First-principles data

According to HSE06 on r2SCAN geometries, a Zn atom (bonded to 4 O; 3.81 Å from the defect) at interstitial H (charge -1; as a hydroxyl; nearest metals Zn at 2.6 Å, In at 2.6 Å, In at 2.9 Å, In at 2.9 Å and In at 3.0 Å) in amorphous indium gallium zinc oxide with an atomic ratio of In:Ga:Zn = 2:1:2 (remark: such values missed their lab check; a learned potential made the glass; it may ionize in a larger cell; metals trap two of the electrons, and in HSE06 such forms are almost never as stable as charge +1) has a ⁶⁷Zn quadrupole coupling C_Q (eQV_zz/h) of -24.4 MHz.
According to rev-vdW-DF2, the elementary step BH2Cl* + * → BH2* + Cl* on Rh(100) has a r(B···Cl) of the scissile bond in the transition structure of 2.29 Å, an absolute value of the transition-state imaginary frequency, frozen slab of 173 cm^-1, a q_ads(TS), net Bader charge of -0.21 e and a ZPE correction to the forward barrier of -0.02 eV.
At the r2SCAN+rVV10 level, the band of the Hf-Cl stretch of Cl bonded to Hf (the higher in wavenumber of 2 such; one mode per cell) at the reacting site after the step S-H* + HfCl4 → S-HfCl3* + HCl on Ge(100)-(2×1), with one SH and one H on each dimer, and every SH on the same side of the row (1.3 nm² cell) (remark: the product may have lower forms) shows a ν̃_harm of 398 cm^-1 and a harmonic frequency with H replaced by D of 398 cm^-1.
According to r2SCAN+rVV10 with HSE06 band edges, a Li atom occupying a Hf lattice site in 1T-HfS2 (P-3m1) has a (−3/−1) thermodynamic transition level above the valence band edge of 0.66 eV and a (−3/−1) thermodynamic transition level below the conduction band edge of 1.19 eV.
At the DD-RSH-CAM level, a Pd atom occupying a Bi lattice site in rhombohedral Bi2Te3 (R-3m) (remark: spin-orbit coupling matters here, and is left out; less sure for a partly filled d or f shell; a charge may not be stable; this method missed its lab check) shows a (0/+1) thermodynamic transition level above the valence band edge of 0.09 eV, a (0/+1) thermodynamic transition level below the conduction band edge of 0.60 eV, a (−1/0) thermodynamic transition level above the valence band edge of 0.23 eV, a (−1/0) thermodynamic transition level below the conduction band edge of 0.46 eV, a (−2/−1) thermodynamic transition level above the valence band edge of 0.54 eV and a (−2/−1) thermodynamic transition level below the conduction band edge of 0.15 eV.
According to r²SCAN, a P atom occupying a Ge lattice site adjacent to an O interstitial in zinc-blende Si0.5Ge0.5 (an ordered alloy, charge -1, C2v symmetry, local vibrational mode: the 7th highest of 8, in a phonon gap) has a kinetic energy distribution (KED) fraction for the P atom in the defect of 0.49, a squared amplitude of the normalised mass-weighted eigenvector on a Si atom 1.72 Å from the defect O, larger of 2 such values of 0.10, a squared amplitude of the normalised mass-weighted eigenvector on a Si atom 1.72 Å from the defect O, smaller of 2 such values of 0.10, a kinetic energy distribution (KED) fraction for the O atom in the defect of 0.03 and a displacement angle θ relative to ⟨110⟩ (defect P) of 1 °.
According to BEEF-vdW on rev-vdW-DF2 geometries, an ordered monolayer of the aminosilane C10H12F5NSi (O-H* + R-SiMe2(NMe2) → O-SiMe2R* + HNMe2, R = pentafluorophenyl) on (0001)-oriented α-Al2O3 with a hydroxylated surface (15.3 bridging OH sites/nm²) (coverage 2.56 molecules nm⁻², 2 per surface cell) (remark: not checked against measurements) has an energy change per molecule on reaction of the gas with the uncoated surface (negative if energy is released) of 0.13 eV.
At the HSE level, Mg on Hf's site next to Y on Hf's site in HfZrO4 (Pc) (polar orthorhombic phase, Hf and Zr in alternate (001) planes, charge 0, spin 1/2, about C1 symmetry, nucleus: Zr with 7 O at 2.06 to 2.27 Å, 2.1 Å from the atom with the most spin) (remark: a lower, rearranged state exists; the isotropic part is numerically unsure by about 3 MHz; the isotropic part lacks core polarization) shows a ⁹¹Zr principal hyperfine coupling constant of smallest magnitude of 7.84 MHz, an intermediate-magnitude principal value of the ⁹¹Zr hyperfine tensor of 9.12 MHz and a ⁹¹Zr hyperfine interaction tensor eigenvalue of greatest magnitude of 10.3 MHz.
According to BEEF-vdW + harmonic transition-state theory on rescaled rev-vdW-DF2 geometries and vibrations, B diffusion into the Cu(100) surface (θ_B = 1.7 atoms/nm², lowest surface minimum → lowest subsurface minimum ≤ 2.15 Å deep) (remark: not checked against measurements) has a log₁₀(k/s⁻¹) at 200 °C of 8.3, a log₁₀(k/s⁻¹) at 300 °C of 9.1 and a log₁₀(k/s⁻¹) at 400 °C of 9.7.
According to r2SCAN+rVV10, the reaction O-AlMe2* + H2O → O-AlMe(OH)* + CH4 (co-reactant's ligand exchange; following O-H* + AlMe3 → O-AlMe2* + CH4; the grafted Al is bonded to one O and one OH of the surface) on non-crystalline Ta2O5 bearing 4.7 surface OH groups per nm² (A_cell = 1.27 nm²) (remark: this method missed its lab check on barriers; a lower path may exist; one patch of a glass that a learned potential made) has an energy barrier relative to the adsorbed reactants of 1.04 eV, a TS energy relative to isolated reactants of 0.01 eV and an Ea,rev from an intermediate of 1.74 eV.
According to PBE0-D3(BJ)//ωB97X-D3(BJ), the gas-phase oxidative addition Rh(Me-amd)(CO)2 + CH4 → RhH(Me-amd)(CH3)(CO)2 (Me-amd: N,N'-dimethylacetamidinate) (remark: the same calculation in ωB97M-V missed its lab check on activation energies) has an enthalpy barrier at 298 K with respect to the free reactants on the singlet potential energy surface of 158.7 kJ mol⁻¹.
At the HSE level, a Cd atom occupying a Sn lattice site in rutile SnO2 (P4_2/mnm) (charge 0, spin 1, about D2h symmetry, nucleus: O with 2 Sn at 2.04 Å and 1 Cd at 2.12 Å, 3.02 Å from the atom with the most spin, mean of 2 alike) shows a ¹⁷O principal hyperfine coupling constant (smallest in magnitude) of -3.95 MHz, an intermediate-magnitude principal value of the ¹⁷O hyperfine tensor of -4.77 MHz, a largest-magnitude principal value of the ¹⁷O hyperfine tensor of -61.9 MHz and a core-polarisation term of the isotropic ¹⁷O HFCC of 16.3 MHz.
According to r2SCAN on HSE06 geometries, a vanadium atom occupying a Zr lattice site in baddeleyite (ZrO2) (charge +2, spin 1/2, about C1 symmetry, nucleus: V with 6 O at 1.71 to 2.35 Å, part of the defect, 2.86 Å from the atom with the most spin) (remark: not checked against measurements; a lower, rearranged state exists) has a CQ(⁵¹V) of -4.24 MHz.
According to HSE06 on r2SCAN geometries, an O atom (bonded to 2 In and 1 Ga; 3.17 Å from the defect) at an O vacancy holding one H (charge -1; as H on metal; the missing O was bonded to 2 In and 2 Ga; nearest metals Ga at 2.3 Å, In at 2.3 Å, Ga at 2.5 Å, In at 2.7 Å and Ga at 2.8 Å) in amorphous In-Ga-O with In:Ga = 1:1 (remark: such values missed their lab check; a learned potential made the glass; it may ionize in a larger cell; metals trap two of the electrons, and in HSE06 such forms are almost never as stable as charge +1) has a NQCC C_Q for ¹⁷O of 4.99 MHz.
At the r²SCAN level, an O atom (bonded to 3 Zn; to 4 Zn without the defect; 2.52 Å from the defect) at an O vacancy (charge +2; the missing O was bonded to 1 In and 2 Zn; nearest metals In at 2.1 Å, Zn at 2.3 Å, Zn at 2.4 Å, Zn at 3.1 Å and Zn at 3.1 Å) in amorphous In-Zn-O with In:Zn = 1:5 (remark: such values missed their lab check; a learned potential made the glass) shows a NQCC C_Q for ¹⁷O of 2.64 MHz and an electric field gradient asymmetry parameter of 0.42.
At the HSE level, a Sn atom occupying a Hf lattice site adjacent to a W atom occupying a Hf lattice site in monoclinic HfO2 (charge 0, spin 1, about C1 symmetry, nucleus: O with 1 W at 2.04 Å, 1 Hf at 2.05 Å and 1 Sn at 2.10 Å, 2.04 Å from the atom with the most spin) shows an isotropic ¹⁷O hyperfine constant A_iso of 1.78 MHz, a ¹⁷O dipolar hyperfine coupling T (A∥ = a_iso + 2T) of -4.13 MHz, a ¹⁷O quadrupole coupling constant of 3.37 MHz, an asymmetry parameter η of 0.73, a net spin within the atom's Voronoi cell of 0.083 electrons and an integrated p spin density inside the atomic PAW sphere of 0.022 electrons.